{"formula": "ZrTaSi", "sg": "I4/mmm", "xc": "GGA-PBEsol", "bulk modulus B0 [GPa]": 166}
{"formula": "WCo5Al4", "sg": "P4/mmm, #123", "case": "(101) face, 10.9 Å film", "xc": "GGA-PBEsol", "D(E) averaged from about 0.2 eV below to about 0.2 eV above EF [states/eV per atom]": 0.774}
{"formula": "Na5HCl4", "sg": "R-3m", "xc": "GGA-PBEsol", "lowest q = 0 optical phonon frequency ν_opt (minus sign if imaginary) [cm-1]": 51.90, "relative permittivity εr (electronic contribution, averaged over directions)": 2.676, "polarization-averaged long-wavelength refractive index": 1.636, "birefringence Δn (ne − no)": -0.016}
{"formula": "dialuminum triselenide", "sg": "Imm2, #44", "case": "(110) face, 18.1 Å film", "xc": "HSE03", "E_vac − E_CBM [eV]": 3.91}
{"formula": "AgCu4Zn5", "sg": "P4/mmm, #123", "xc": "vdW-DF3-opt1", "remark": "doubtful: it includes the strain energy of another functional's geometry", "E_f [eV per atom]": -0.08}
{"formula": "Sc3CoIn3Ge2", "sg": "P-62m, #189", "case": "(10-10) face, 18.2 Å film", "xc": "GGA-PBEsol", "work function [eV]": 3.76}
{"formula": "Sr2Pb4TeSe5", "sg": "C2/m", "xc": "HISS", "V/N [Å3/atom]": 30.6}
{"formula": "FrTlCl3", "sg": "Fm-3m, #225", "case": "(110) face, 7.8 Å film", "xc": "PET-MAD-S 1.6+D3(BJ) (machine-learned potential)", "surface energy σ [J m-2]": 0.22}
{"formula": "U2AsN2", "sg": "P-3m1, #164", "case": "neutral point defect V_As, 30-atom cell, from the pure elements", "xc": "GGA-PBEsol", "formation energy E_f [eV]": 3.40}
{"formula": "Mg2Cd3S4Te", "sg": "I-4m2, #119", "case": "point defect Cu_Mg, 10% Cu", "xc": "r2SCAN+D3(BJ)-ATM", "theoretical largest gap near EF [eV]": 1.363, "theoretical energy gap between occupied and unoccupied states [eV]": 0.000}
{"formula": "YScPd", "sg": "P-62m, #189", "xc": "r2SCAN+SOC", "remark": "doubtful: it includes the strain energy of another functional's geometry", "E_f [eV per atom]": -0.66}
{"formula": "ZrPtIn", "sg": "F-43m", "case": "(110) surface, 6.7 Å film", "xc": "SG4", "remark": "doubtful: it includes the strain energy of another functional's geometry", "surface energy σ [J m-2]": 1.63}
{"formula": "tetragonal iron disilicide", "case": "point defect Zr_Fe, 1 in 8", "xc": "BEEF-vdW", "remark": "doubtful", "substitution energy E_sub [eV]": 3.10}
{"formula": "Ba2CuSi2O7", "sg": "P-42_1m, #113", "xc": "GGA-PBEsol", "C44 [GPa]": 36.99, "highest spin moment of any atom [μB]": 0.615, "ν (Hill average)": 0.305, "polycrystalline longitudinal elastic wave velocity vl [km/s]": 5.583, "polycrystalline transverse sound velocity [km/s]": 2.954, "Debye temperature ΘD from the average sound velocity [K]": 398.1}
{"formula": "MoReS3Te", "sg": "Pmn21", "case": "sheet, 4 layers", "xc": "r2SCAN+D3(BJ)", "remark": "doubtful: the differences between the cells may be largely numerical noise or rounding", "D(E) averaged from about 0.2 eV below to about 0.2 eV above EF [states/eV per atom]": 0.596}
{"formula": "Ca2AuGa", "sg": "Amm2, #38", "case": "(110) face, 9.1 Å film", "xc": "r²SCAN", "D(E) averaged from about 0.2 eV below to about 0.2 eV above EF [states/eV per atom]": 0.653}
{"formula": "diarsenic trioxide", "sg": "C2, #5", "case": "atomically thin sheet, 4 layers", "xc": "PET-MAD-S 1.6+D3(BJ) (machine-learned potential)", "energy of cleavage [J m-2]": 0.23}
{"formula": "PtPd3Se8", "sg": "C2/m, #12", "case": "neutral point defect Pt_i, 36-atom cell, from the pure elements", "xc": "optB88-vdW", "remark": "doubtful: it includes the strain energy of another functional's geometry", "formation energy E_f [eV]": 1.03}
{"formula": "Na10AsPO8Te2", "sg": "P-4m2", "xc": "r²SCAN", "remark": "doubtful", "harmonic mean of the directional hole effective masses [mₑ]": 1.839}
{"formula": "indium monoantimonide", "sg": "P4_2/mnm, #136", "case": "(100) face, 11.9 Å film", "xc": "r²SCAN", "theoretical smallest valence-to-conduction band gap at the same k-point [eV]": 0.734, "lab value": "bulk InSb (cubic, F-43m): band gap = 0.18 eV (300 K)"}
{"formula": "CoCl3", "sg": "C2/m", "case": "sheet, 3 layers", "xc": "DFT-LDA", "E_vac − E_CBM [eV]": 5.74}
{"formula": "BaCa2MgSi2O8", "sg": "P-3, #147", "case": "point defect Ag_Ca, 1 in 6", "xc": "SOGGA", "net spin magnetisation per cell [μB]": 0.999, "highest spin moment of any atom [μB]": 0.372}
{"formula": "FrHPo", "sg": "Amm2, #38", "case": "(010) face, 6.2 Å film", "xc": "HISS", "theoretical smallest valence-to-conduction band gap at the same k-point [eV]": 1.191}
{"formula": "Ba2Zn3Ga4Sn", "sg": "P-4m2, #115", "case": "neutral point defect Ba_i, 30-atom cell, from the pure elements", "xc": "SOGGA", "remark": "doubtful: it includes the strain energy of another functional's geometry", "formation energy E_f [eV]": 1.81}